Computed values

We ran GGA-PBE on MgRu (Pm$\bar{3}$m) and found that its crystal density is 6.78 g cm⁻³, its energy above the convex hull of competing phases is 377 meV per atom, its cohesive energy E$_{c}$ is 3.85 eV per atom and its Fermi-level density of states is 1.47 per eV per atom.

When Mn7Zr2S11 (C2/m) is calculated with r2SCAN+rVV10 (remark: the magnetic order is undecided), the largest local moment is 4.29 μB, the net magnetization is 0.15 T and the FM stabilisation energy against the most favourable competing order is -90 meV per magnetic atom.

We ran r²SCAN on YMn₈Al₄ (I-4m2) and found that its volume is 15.8 A^3/atom.

When RbAg$_{5}$Se$_{3}$ (P4/nbm) is calculated with r²SCAN, the net spin moment is 0.00 μ_B/atom.

We ran r²SCAN on TiNbZn (P63/mmc) and found that its formation energy from the elements is -0.12 eV per atom.

When IrAsSe (P2$_{1}$3) is calculated with r²SCAN, the shear modulus of elasticity is 111 GPa and the E-modulus is 272 GPa.

We ran r²SCAN on YbYAs (I4/mmm) and found that its net spin moment is 0.20 μ_B/atom.

We ran HSE on Tl$_{2}$CaSnTe$_{4}$ (I$\bar{4}$2m) and found that its volume is 35.0 A^3/atom.

When GdZnSbO (P4/nmm) is calculated with r²SCAN, the net spin moment is 0.00 μ_B/atom.

We ran r²SCAN on Y2UO6 (P-3m1) and found that its volume is 12.8 A^3/atom.

When CsCu2VTe4 (Ama2) is calculated with GGA-PBE, the formation energy from the elements is -0.45 eV per atom.

When RbTeF$_{5}$ (Cmcm) is calculated with r²SCAN, the crystal density is 3.74 g cm⁻³, the energy above the convex hull of competing phases is -71 meV per atom and the cohesive energy E$_{c}$ is 3.63 eV per atom.

When SrFe$_{3}$O$_{4}$ (Pm$\bar{3}$n) is calculated with r2SCAN+U, the formation energy from the elements is -1.80 eV per atom.

When InAcO$_{3}$ (Pnma) is calculated with HSE, the computed minimum direct band gap is 3.92 eV.

We ran r2SCAN+U on NiPtGe2O6 (Cmmm) (remark: the magnetic order is undecided) and found that its net spin moment is 0.00 μ_B/atom.

When Li$_{2}$MgAl (F$\bar{4}$3m) is calculated with HSE, the volume is 18.2 A^3/atom.

When Ba$_{2}$LuWO$_{6}$ (Fm$\bar{3}$m) is calculated with r²SCAN, the volume is 14.5 A^3/atom.

We ran r²SCAN on Bi$_{2}$HBO$_{5}$ (Cm) and found that its net spin moment is 0.00 μ_B/atom.

When K$_{2}$PbCr$_{2}$O$_{8}$ (R$\bar{3}$m) is calculated with an optimally tuned hybrid with spin-orbit coupling, the computed bandgap is 4.06 eV.

We ran r²SCAN on Mn3GeTe2 (R-3m) and found that its computed bandgap is 0.00 eV.

When Cs2(O2)(OH)·H2O (P1) is calculated with r²SCAN, the volume is 16.9 A^3/atom.

We ran GGA-PBE on RbSrPS$_{4}$ (P2$_{1}$) and found that its net spin moment is 0.00 μ_B/atom.

We ran r²SCAN on ZnMn$_{2}$O$_{3}$ (Cc) and found that its largest local moment is 3.89 μB, its net magnetization is 0.00 T and its FM stabilisation energy against the most favourable competing order is -157 meV per magnetic atom.

We ran r2SCAN+rVV10 on cubic double perovskite Sr$_{2}$CrNbO$_{6}$ and found that its crystal density is 5.69 g cm⁻³, its energy above the convex hull of competing phases is -89 meV per atom and its cohesive energy E$_{c}$ is 6.30 eV per atom.

When CsSbI6 (C2/c) is calculated with r2SCAN+rVV10, the crystal density is 4.94 g cm⁻³, the energy above the convex hull of competing phases is 75 meV per atom and the cohesive energy E$_{c}$ is 2.13 eV per atom.

When Rb$_{2}$Co$_{2}$O$_{5}$ (C2/m) is calculated with r2SCAN+U, the computed bandgap is 0.00 eV.

We ran r2SCAN+rVV10 on NaAgTe (F$\bar{4}$3m) and found that its net spin moment is 0.00 μ_B/atom.

When CrOF (Pmn21) is calculated with HSE, the computed minimum direct band gap is 3.91 eV.

We ran r2SCAN+rVV10 on CuZrF6 (I4/m) and found that its crystal density is 3.61 g cm⁻³, its energy above the convex hull of competing phases is 77 meV per atom and its cohesive energy E$_{c}$ is 5.10 eV per atom.

We ran GGA-PBE on LiBiS2 (Fd-3m) and found that its volume is 21.9 A^3/atom.

We ran GGA-PBE on GaV4S8 (R3m) and found that its formation energy from the elements is -0.93 eV per atom.

When molybdic oxide (Ima2) is calculated with r2SCAN+U, the formation energy from the elements is -1.86 eV per atom. In experiments on MoO3 (orthorhombic, Pnma), the formation enthalpy is -1.93 eV/atom (298 K).